Calculated properties

Calculations on a single interstitial Be atom in a-Hf41Si11N48 (optimized from starting points in the largest free-volume pockets, avg. over sites) with r2SCAN (remark: a learned potential made the glass) yield a Be magnetic moment at the saddle point of the easiest hop of 0 μB and a first-neighbor distance of Be at the saddle of the hop with the lowest activation energy of 1.65 angstrom.